Calculated properties

Crystal & Space group & Case & Functional & Result & observed \\
\hline
As$_4$GaGe$_3$ & P4$_3$32 & - & r²SCAN+rVV10 & net magnetic moment μ 0.0 μ_B/atom & - \\
manganese carbide Mn$_{2}$C & Pbcn, #60 & - & r²SCAN & E$_f$ -0.1 eV atom⁻¹ & - \\
Mg2CdO3 & C2/m & - & r²SCAN+rVV10 & net magnetic moment μ 0.0 μ_B/atom & - \\
BaK$_2$Mo$_2$O$_8$ & R$\bar{3}$m & - & r²SCAN & ρ 4.00 g/cm3; E$_{coh}$ 5.41 eV atom⁻¹ & - \\
AsCuSSi(11$\bar{2}$0) slab & P3m1 & - & r²SCAN & specific surface energy 0.6 J/m^2 & - \\
SbSi3N3 & P63mc & - & G0W0 from r²SCAN & calculated E$_g$ (G0W0) 2.82 eV & - \\
Se$_2$Te & P$\bar{3}$m1 & scheme: MBD, parts: layers & HSE06 without dispersion (on r²SCAN+rVV10's structures) & exfoliation energy per unit area from dispersion-uncorrected HSE06 1.2 meV/Å^2 & - \\
ordered CoGe$_{0.75}$Si$_{0.25}$ & R3 & - & r²SCAN & ρ 8.61 g/cm3; E$_{hull}$ (compound itself excluded from the hull) 86 meV/atom; E$_{coh}$ 4.50 eV atom⁻¹; electronic density of states at the Fermi level N(E$_F$) 0.21 per eV per atom & - \\
Cu$_2$Er$_5$Pd$_2$(109) slab & I4/mmm & - & r²SCAN & E$_{vac}$ − E$_F$ 3.3 eV & - \\
copper(I) gallium oxide & Pna2$_1$ & - & r²SCAN+rVV10 & ρ 5.92 g/cm3; E$_{hull}$ (compound itself excluded from the hull) 181 meV/atom; E$_{coh}$ 4.59 eV atom⁻¹ & CuGaO2 (R-3m): density 6.034 g/cm³ (X-ray) \\
Ti4Ta2C4Sb3 & P-6m2 & - & r²SCAN & net magnetic moment μ 0.0 μ_B/atom & - \\
K$_2$La(NO$_3$)$_5$·2H$_2$O & Fdd2 & - & HSE06 & calculated band gap 5.6 eV & - \\